NiPd12Zn3 (P4/mmm) was studied in r²SCAN with spin–orbit coupling, where its orbital moments (spins along c, Ni) equals 0.074 μB and its orbital moments (spins along a, Ni) equals 0.097 μB.
Within r2SCAN, PbCeV2O8 (I-4m2) is found to have an energy above hull of 0.0 meV/atom, a cohesive energy of 5.91 eV/atom, a density of 5.48 g/cm³ and a formation energy with spin-orbit coupling of -2.639 eV/atom.
rhombohedral lithium iron(III) phosphate was studied in r²SCAN+U shifted to the HSE06 gap, where its onset of direct absorption at 1 per μm equals 3.87 eV, its calculated onset above band gap equals 0.17 eV, its onset of direct absorption at 10 per μm equals 4.16 eV, its direct absorption at 589 nm equals 0.00 per μm and its efficiency of an ideal solar cell 0.5 μm thick by direct absorption equals 0.1 %.
Within r2SCAN, D022-ScAl3 (I4/mmm) is found to have a unscreened plasma energy of free electrons of 6.20 eV, a least unscreened plasma energy over polarisations of 5.84 eV, a lowest plasmon of 15.42 eV, a sunlight absorbed by an opaque piece of 39 %, a daylight through a 10 nm film of 20 % and a width of hyperbolic range of 0.00 eV.
Within r²SCAN shifted to the HSE06 gap, Zn2AlCr3S8 (R-3m) is found to have a refractive index at 589 nm (across c) of 2.92 and a refractive index at 589 nm (along c) of 2.91.
Pd6Cu2Ga (Fmmm) was studied in r2SCAN, where its energy of formation equals -0.3 eV per atom.
Within r²SCAN+rVV10, K2NiVSe4 (Fddd) is found to have a calculated band gap of 0.3 eV.
alpha-arsenic tritelluride (C2/m) was studied in GW (G0W0 from r²SCAN), where its calculated band gap equals 0.8 eV. In experiments on it, the band gap is 1.0 eV (298 K).
Li3Y2ScTe6 (C2/m) was studied in r²SCAN+rVV10, where its electron mass (along b) equals 0.42 m_e, its electron mass (at 7° from a) equals 0.45 m_e and its electron mass (at 7° from the normal to the ab plane) equals 0.61 m_e.
Y2Ir4CuSi3 (P-4m2) was studied in r2SCAN, where its interband ε2 (3 eV) equals 14 and its interband ε2 (5 eV) equals 7.8.
Within r2SCAN, Mn2Ga2Si (P-3m1) is found to have a colour CIELAB (L*) of 75, a colour CIELAB (a*) of 1, a colour CIELAB (b*) of 0.00 and a colour CIELAB (C*) of 2.
Na2SO4·8H2O (P-1) was studied in r²SCAN+rVV10, where its energy of formation equals -1.3 eV per atom.
Within r2SCAN, Y3P2Se (I4/mmm) is found to have an interband ε2 (0.5 eV) of 2.3, an interband ε2 (0.75 eV) of 1.7, an interband ε2 (1 eV) of 0.64, an interband ε2 (1.25 eV) of 0.46, an interband ε2 (1.5 eV) of 0.62 and an interband ε2 (2 eV) of 3.6.
Rb2LiVSe4 (Fddd) was studied in r²SCAN+rVV10, where its distance to the next valence band equals 0.00 eV.
Within r2SCAN, K(IF5)2(HF2) (I4/mcm) is found to have a distance to the next valence band of 0.00 eV.
Within r2SCAN, Ca2InGa3Al4 (P-4m2) is found to have a plasma frequency of 4.70 eV, a rms Fermi velocity of 8.56 ×10⁵ m/s, a resistivity times mean free path of 21.3 ×10⁻¹⁶ Ω m², a lowest plasma frequency of 1.91 eV, a highest plasma frequency of 5.60 eV and a resistivity times mean free path along best axis of 15.5 ×10⁻¹⁶ Ω m².
Within r2SCAN, La5Ru3In2 (I213) is found to have an absorption of a small sphere in water (400 to 700 nm) of 12 μm²/μm³ and an absorption of a small sphere in water (700 to 1350 nm) of 4.5 μm²/μm³.
La2Au4ZnSn (P-3m1) was studied in r2SCAN, where its mean Bader basin volume (La) equals 21.5 Å³, its mean Bader basin volume (Au) equals 25.2 Å³, its mean Bader basin volume (Zn) equals 17.1 Å³ and its mean Bader basin volume (Sn) equals 24.9 Å³.
Within r2SCAN, La5AuGa4 (P4/mmm) is found to have a permittivity at 633 nm (ε1) of -6.3 and a permittivity at 633 nm (ε2) of 22.
Sc6RhTe2 (P-62m) was studied in r2SCAN, where its net spin moment (with spin-orbit coupling) equals 0.98 μB per formula unit.
RbLiTb2S4 (Cmcm) was studied in r2SCAN, where its energy of formation equals -2.1 eV per atom.
BaSr3Pb2 (Pmc21) was studied in r2SCAN, where its energy above hull equals 3 meV/atom, its cohesive energy equals 2.91 eV/atom, its density equals 5.52 g/cm³ and its formation energy with spin-orbit coupling equals -0.751 eV/atom.
Within r²SCAN+rVV10, RbK2Sn2Br7 (Imm2) is found to have an electron mass (along a) of 0.12 m_e and an electron mass (along c) of 1.6 m_e.
Sc2W2C3 (C2/m) was studied in r2SCAN, where its volume equals 13 Å³ per atom.
La5Sb2NSe (P4/mmm) was studied in r²SCAN+rVV10, where its mean interband ε2 from 800 to 2500 nm equals 18.
MgHf2Ni9 (P4/mmm) was studied in r2SCAN, where its site moments (Hf) equals -0.04 μB.
Within r2SCAN, HfTe (Pnma) is found to have a states at Fermi level with spin-orbit coupling of 0.33 per eV per atom.
Nb2Ir2InSb (I-42d) was studied in r2SCAN, where its mean Bader basin volume (Nb) equals 15.2 Å³, its mean Bader basin volume (Ir) equals 24.2 Å³, its mean Bader basin volume (In) equals 19.0 Å³ and its mean Bader basin volume (Sb) equals 21.4 Å³.
SrAu2GeS4 (I222) was studied in r²SCAN+rVV10 shifted to the HSE06 gap, where its calculated onset above band gap equals 1.32 eV, its onset of direct absorption at 10 per μm equals 3.15 eV, its direct absorption at 589 nm equals 0.30 per μm and its efficiency of an ideal solar cell 0.5 μm thick by direct absorption equals 7.9 %.
Within r2SCAN, Ag2Zn2Mo3O12 (P1) is found to have a distance to the next valence band of 0.09 eV.
Within r2SCAN, Li4BiGaO6 (C2) is found to have a volume of 10 Å³ per atom.
TlAgI2 (I4/mcm) was studied in r²SCAN+rVV10, where its elastic constant (C11) equals 35.4 GPa, its elastic constant (C12) equals 18.9 GPa, its elastic constant (C13) equals 18.5 GPa, its elastic constant (C33) equals 41.1 GPa, its elastic constant (C44) equals 9.9 GPa and its elastic constant (C66) equals 11.9 GPa.